Simulation summary

Formula; Case; Theory; Remark; ε(+2/+1) − E_VBM (monolayer WS₂) [eV]
W replacing Hf near the interface of amorphous HfO₂ on a single WS₂ layer; 2.2 Å from interface 1 in a-HfO₂, coordinated by 7 O; TASK; "one site in one model; one charge is only metastable; not converged with the cell's size; its depth differs with its charge; the same calculation in HSE06 missed its lab check"; 1.89